Relaxed structures from a DFT study of these cases:
- tetrakis(dimethylamido)hafnium adsorbed on a full inhibitor layer of p-toluidine (bound by toluidine → C7H8N* + ½ H2; 1.9 per nm²) on bare Ru(0001)
- the reaction [C7H7N]H* + Hf(NMe2)4 → [C7H7N]Hf(NMe2)3* + HNMe2 (Hf(NMe2)4 = tetrakis(dimethylamido)hafnium) at a full inhibitor layer of p-toluidine (bound by toluidine → C7H8N* + ½ H2; 1.9 per nm²) on bare Ru(0001)
- the reaction Hf(NMe2)4 → C8H23HfN4* + H* (by C-H scission; Hf(NMe2)4 = tetrakis(dimethylamido)hafnium) at a full inhibitor layer of p-toluidine (bound by toluidine → C7H8N* + ½ H2; 1.9 per nm²) on bare Ru(0001)
- the reaction Hf(NMe2)4 → Hf(NMe2)3* + NMe2* (Hf(NMe2)4 = tetrakis(dimethylamido)hafnium) at a full inhibitor layer of p-toluidine (bound by toluidine → C7H8N* + ½ H2; 1.9 per nm²) on bare Ru(0001)
- tetrakis(dimethylamido)hafnium adsorbed on a full inhibitor layer of p-toluidine (bound by toluidine → C7H8N* + ½ H2; 1.9 per nm²), less one molecule per cell, on bare Ru(0001)
- the reaction Hf(NMe2)4 → C8H23HfN4* + H* (by C-H scission; Hf(NMe2)4 = tetrakis(dimethylamido)hafnium) at a full inhibitor layer of p-toluidine (bound by toluidine → C7H8N* + ½ H2; 1.9 per nm²), less one molecule per cell, on bare Ru(0001)

They can include metastable forms and reference structures, such as a clean host or a free molecule. Learned potentials proposed many of the starting structures, and made any amorphous part.

A slab (C22H40HfN6Ru100), relaxed in r2SCAN+rVV10 with the first 50 atoms held:
169
Lattice="13.485 0 0 -6.7425 11.6784 0 0 0 27.5" pbc="T T F"
Ru 0 1.557 6
Ru 2.697 1.557 6
Ru 5.394 1.557 6
Ru 8.091 1.557 6
Ru 10.788 1.557 6
Ru -1.349 3.893 6
Ru 1.348 3.893 6
Ru 4.045 3.893 6
Ru 6.742 3.893 6
Ru 9.439 3.893 6
Ru -2.697 6.229 6
Ru 0 6.229 6
Ru 2.697 6.229 6
Ru 5.394 6.229 6
Ru 8.091 6.229 6
Ru -4.046 8.564 6
Ru -1.349 8.564 6
Ru 1.348 8.564 6
Ru 4.045 8.564 6
Ru 6.742 8.564 6
Ru -5.394 10.9 6
Ru -2.697 10.9 6
Ru 0 10.9 6
Ru 2.697 10.9 6
Ru 5.394 10.9 6
Ru 1.348 0.779 8.126
Ru 4.045 0.779 8.126
Ru 6.742 0.779 8.126
Ru 9.439 0.779 8.126
Ru 12.136 0.779 8.126
Ru 0 3.114 8.126
Ru 2.697 3.114 8.126
Ru 5.394 3.114 8.126
Ru 8.091 3.114 8.126
Ru 10.788 3.114 8.126
Ru -1.349 5.45 8.126
Ru 1.348 5.45 8.126
Ru 4.045 5.45 8.126
Ru 6.742 5.45 8.126
Ru 9.439 5.45 8.126
Ru -2.697 7.786 8.126
Ru 0 7.786 8.126
Ru 2.697 7.786 8.126
Ru 5.394 7.786 8.126
Ru 8.091 7.786 8.126
Ru -4.046 10.121 8.126
Ru -1.349 10.121 8.126
Ru 1.348 10.121 8.126
Ru 4.045 10.121 8.126
Ru 6.742 10.121 8.126
Ru 5.397 1.567 10.246
Ru 8.088 1.567 10.22
Ru 10.805 1.562 10.242
Ru 1.351 3.888 10.244
Ru 6.739 3.886 10.246
Ru 9.444 3.886 10.242
Ru 0.012 6.22 10.231
Ru 8.098 6.214 10.218
Ru -1.347 8.562 10.243
Ru 1.36 8.571 10.25
Ru 6.743 8.565 10.238
Ru -2.7 10.898 10.246
Ru 0.003 10.903 10.247
Ru 2.695 10.906 10.246
Ru 0.013 1.537 10.281
Ru 2.685 1.551 10.251
Ru -1.336 3.889 10.256
Ru 4.038 3.892 10.258
Ru -2.684 6.231 10.254
Ru 2.689 6.226 10.251
Ru 5.396 6.228 10.259
Ru -4.057 8.552 10.253
Ru 4.042 8.562 10.254
Ru -5.406 10.902 10.268
Ru 5.406 10.908 10.253
Ru 4.051 0.784 12.268
Ru 6.711 0.777 12.323
Ru 9.49 0.795 12.275
Ru 12.184 0.776 12.32
Ru -0.008 3.082 12.293
Ru 2.726 3.13 12.285
Ru 10.809 3.129 12.287
Ru 5.365 3.15 12.303
Ru -1.352 5.434 12.315
Ru 4.072 5.439 12.295
Ru 6.699 5.439 12.3
Ru 9.448 5.436 12.284
Ru -2.712 7.795 12.338
Ru 0.03 7.835 12.317
Ru 2.721 7.797 12.295
Ru 5.352 7.755 12.283
Ru -4.008 10.098 12.265
Ru -1.376 10.129 12.268
Ru 1.391 10.145 12.343
Ru 4.056 10.115 12.268
Ru 8.106 3.144 12.383
Ru 1.362 5.429 12.421
Ru 8.087 7.822 12.363
Ru 6.671 10.084 12.444
Ru 1.408 0.794 12.478
H 8.089 6.225 13.278
C 8.014 8.596 14.343
C 8.207 0.09 14.416
C 6.882 0.674 14.446
H 4.132 0.77 14.405
C 9.362 0.954 14.408
C 6.742 2.106 14.411
C 9.167 2.39 14.397
C -1.389 7.082 14.426
C 1.077 7.406 14.368
C -0.241 7.957 14.424
C 7.877 2.993 14.535
C 0.181 5.142 14.509
C -1.178 5.648 14.457
C 1.328 5.987 14.55
N -2.618 7.668 14.466
H 5.523 7.71 14.512
N 6.825 9.403 14.517
N 1.562 10.408 14.467
N 2.019 0.85 14.622
H 2.71 2.846 14.574
H -4.566 9.174 14.58
H 5.776 2.521 14.709
H 10.018 3.006 14.679
H -3.327 6.97 14.699
H 1.887 8.076 14.652
H 2.532 10.163 14.676
H -3.397 10.861 14.69
H 10.305 0.576 14.795
H -0.372 8.975 14.774
H 6.102 0.061 14.884
C 3.3 0.244 14.942
H 0.292 4.141 14.895
H -1.957 5.045 14.92
H 6.823 4.806 15.048
H 8.006 7.729 15.015
H 1.036 2.626 15.128
H 3.404 6.216 15.057
C 5.726 8.643 15.09
H 4.805 9.23 15.096
Hf -6.49 11.433 15.072
C 2.032 2.195 15.166
H -1.223 2.683 15.184
H 8.58 4.912 15.202
C 7.721 4.251 15.343
H 2.791 4.596 15.352
C 2.53 5.649 15.395
H 3.527 0.353 16.013
N 12.197 0.755 16.005
C 12.044 2.188 16.137
H 5.975 8.328 16.114
H 2.393 2.207 16.204
H 11.015 2.448 16.418
H 7.644 4.004 16.41
H 2.333 5.914 16.442
H 8.203 8.758 16.752
H -0.79 2.618 16.919
N -5.695 10.818 16.897
H 10.4 0.25 17.003
H 4.902 10.664 17.014
C 11.483 0.064 17.066
C -5.094 9.607 17.405
H -3.999 9.697 17.515
H 0.752 1.125 17.567
C 1.221 0.189 17.884
H 2.286 0.401 18.084
H 11.816 0.393 18.062
H 7.994 9.361 18.403
H -5.969 11.588 18.85
